beta-Si3N4, point defect Fe_{Si}, charge +1, spin 5/2, about Cs symmetry, nucleus: N with 2 Si at 1.76 Å and 1 Fe at 2.00 Å, 2.0 Å from the atom with the most spin
functional: hybrid DFT (HSE06)
remark: a state with opposed spins is lower; not HSE06's ground state
isotropic ¹⁴N hfcc: 11.5 MHz
axial part b of the ¹⁴N hyperfine interaction (A∥ = a_iso + 2b): 6.24 MHz
¹⁴N NQCC: 3.69 MHz
asymmetry parameter η: 0.38
∫(ρ↑ − ρ↓) dV over the atom's Voronoi cell: 0.823 electrons
s-projected spin magnetization within the atom's PAW sphere: 0.029 electrons